DFT results

hybrid DFT (HSE06) gives a 2D sheet of Li2IrCl6 (R-3, #148) (1L) (remark: doubtful: it includes the strain energy of another functional's geometry) an energy of formation of -1.18 eV per atom.
PET-OMAD-S (machine-learned potential) gives Li2HPS4 (P1, #1) an energy of formation of -0.68 eV per atom.
DFT-PBEsol predicts that PtPd2Ag3 (P-3m1, #164) has an energy of formation of -0.01 eV per atom.
hybrid DFT (HSE06) predicts that Sc4CoRh5Sn4 (Pm, #6) has an energy of formation of -0.98 eV per atom.
DFT (r2SCAN) gives Cr3Fe (R-3m, #166) an energy of formation of 0.31 eV per atom.
revTPSS gives LiBrF4 (I-4, #82) (remark: doubtful: it includes the strain energy of another functional's geometry) an energy of formation of -1.57 eV per atom.
DFT (r2SCAN) gives Hf3NbAl2 (P-3m1, #164) an energy of formation of -0.33 eV per atom.
PET-OMAD-S (machine-learned potential) predicts that In4SeS (C2/m, #12) has an energy of formation of -0.30 eV per atom.
WC gives RuB (P6_3/mmc, #194) (remark: doubtful: it includes the strain energy of another functional's geometry) an energy of formation of -0.26 eV per atom.
PET-OMAD-S (machine-learned potential) gives Pt8AgPd3Ge4 (Cm, #8) an energy of formation of -0.35 eV per atom.
DFT-PBEsol gives LaPt2Zn2 (I4/mmm, #139) an energy of formation of -0.77 eV per atom.
PET-MAD-S 1.6 (machine-learned potential) predicts that Ba2ZnNAs (P2_1/m, #11) has an energy of formation of -0.97 eV per atom.
MACE-MPA-0 (machine-learned potential) predicts that FeRh4ZnIn2 (P4/mmm, #123) has an energy of formation of -0.34 eV per atom.
WC gives Zr3Al2O (P4_132, #213) (remark: doubtful: it includes the strain energy of another functional's geometry) an energy of formation of -1.34 eV per atom.
DFT (r2SCAN) gives Fr2TaCl6 (Fm-3m, #225) an energy of formation of -1.91 eV per atom.
hybrid DFT (HSE06) gives CaPtSi (Pnma) (remark: doubtful: it includes the strain energy of another functional's geometry) an energy of formation of -0.99 eV per atom.